Computed values

Q: What does HSE give for tetragonal LaGe₂ (I4₁/amd) (in the LaSi₂ lattice) (remark: without LO-TO splitting)?
A: The highest phonon wavenumber at q = 0 (without LO–TO splitting) is 305 cm-1.

Q: What does PET-OMAD-S (machine-learned potential) give for orthorhombic Ti₂Cr (Cmcm) (under an applied pressure of 4 GPa) (remark: without LO-TO splitting)?
A: The highest phonon wavenumber at q = 0 (without LO–TO splitting) is 274 cm-1.

Q: What does GGA-PBEsol give for tetragonal LiZn₂GaS₄ (I-42m) (remark: without LO-TO splitting)?
A: The highest phonon wavenumber at q = 0 (without LO–TO splitting) is 406 cm-1.

Task: estimate the r²SCAN result for trigonal Sr₂PbS₃ (P-3m1) (remark: without LO-TO splitting).
Answer: highest phonon wavenumber at q = 0 (without LO–TO splitting) 259 cm-1